Calculated properties

Q: What does r²SCAN give for a substitutional Se impurity at the S site neighboring a vacant S site in 2H-MoS2 in P63/mmc (2H polytype, at the measured lattice, charge 0) (remark: such values missed their lab check, which had only other elements)?
A: The Mo 3d XPS binding energy shift from the pristine host (initial-state approximation, one atom 1.9 Å away from the defect center) is -0.10 eV, the initial-state contribution to the S 2p XPS binding-energy shift from the pristine crystal, averaged over 2 atoms 2.7 Å from the defect centre is 0.01 eV, the initial-state contribution to the Mo 3d XPS binding-energy shift from the pristine crystal, averaged over 2 atoms 2.9 Å from the defect centre is -0.04 eV, the S 2p XPS binding energy shift from the pristine host (initial-state approximation, one atom 3.5 Å away from the defect center) is 0.05 eV, the S 2p XPS binding energy shift from the pristine host (initial-state approximation, one atom 3.6 Å away from the defect center) is -0.12 eV and the Mo 3d XPS binding energy shift from the pristine host (initial-state approximation, one atom 3.6 Å away from the defect center) is -0.04 eV.